tetragonal Pt2CuIn (P4/mmm) by r²SCAN → crystallographic density D_x 15.31 g/cm^3, energy above the convex hull of competing phases 9 meV per atom, cohesive energy 4.84 eV per atom, DOS at E_F 0.26 per eV per atom
orthorhombic Ba2GdInSe5 (Cmc2_1) by r²SCAN → crystallographic density D_x 5.67 g/cm^3, energy above the convex hull of competing phases -6 meV per atom, cohesive energy 4.49 eV per atom
rhombohedral B4C (R-3m) by r²SCAN → crystallographic density D_x 2.49 g/cm^3, energy above the convex hull of competing phases 78 meV per atom, cohesive energy 6.52 eV per atom; vs measured: density 2.52 g/cm³ (rhombohedral), cohesive energy 6.36 eV per atom (rhombohedral, atomization energy from thermochemical data at 298 K)
tetragonal CaCu2O4 (I4_1/a) by r2SCAN+U → crystallographic density D_x 5.02 g/cm^3, energy above the convex hull of competing phases -44 meV per atom
tetragonal ZrPd5Te (P4/mmm) by r²SCAN → crystallographic density D_x 9.95 g/cm^3, energy above the convex hull of competing phases 58 meV per atom, cohesive energy 4.64 eV per atom, DOS at E_F 0.45 per eV per atom
fergusonite-type NdTaO4 by HSE06 → crystallographic density D_x 8.13 g/cm^3, energy above the convex hull of competing phases -58 meV per atom
tetragonal CuCr2O4 (I4_1/amd) by r2SCAN+rVV10 → crystallographic density D_x 5.53 g/cm^3, energy above the convex hull of competing phases 11 meV per atom, cohesive energy 5.28 eV per atom; vs measured: density 5.4 g/cm³ (tetragonal, 298 K)
tetragonal MgGa2Se4 (I-4) by r²SCAN → crystallographic density D_x 4.44 g/cm^3, energy above the convex hull of competing phases -15 meV per atom, cohesive energy 3.44 eV per atom
orthorhombic La2Ru3Ga9 (Cmcm) by r²SCAN → crystallographic density D_x 8.16 g/cm^3, energy above the convex hull of competing phases 26 meV per atom, cohesive energy 4.30 eV per atom, DOS at E_F 0.49 per eV per atom
Tl2PbW2O8 (R-3m) by r2SCAN+rVV10 → crystallographic density D_x 8.20 g/cm^3, energy above the convex hull of competing phases 33 meV per atom, cohesive energy 5.51 eV per atom
cubic V2TcOs (Fm-3m) by r²SCAN → crystallographic density D_x 11.93 g/cm^3, energy above the convex hull of competing phases -15 meV per atom, cohesive energy 6.35 eV per atom, DOS at E_F 0.76 per eV per atom
Sr2Ca2MnFe3O12 (Pm) by r2SCAN+U → crystallographic density D_x 5.05 g/cm^3, energy above the convex hull of competing phases 26 meV per atom, DOS at E_F 0.11 per eV per atom
rhombohedral BaGdO2 (R-3m) by BEEF-vdW → crystallographic density D_x 7.54 g/cm^3, energy above the convex hull of competing phases 90 meV per atom, DOS at E_F 0.52 per eV per atom
tetragonal Al2TeS2 (I4_1md) by r2SCAN+rVV10 → crystallographic density D_x 3.24 g/cm^3, energy above the convex hull of competing phases -8 meV per atom, cohesive energy 4.25 eV per atom
triclinic ordered Ga1.75Al0.25O3 (P-1) by r2SCAN+rVV10 → crystallographic density D_x 5.73 g/cm^3, energy above the convex hull of competing phases 2 meV per atom, cohesive energy 5.26 eV per atom
hexagonal WNiP (P-62m) by r²SCAN → crystallographic density D_x 12.45 g/cm^3, energy above the convex hull of competing phases 52 meV per atom, cohesive energy 5.69 eV per atom, DOS at E_F 0.80 per eV per atom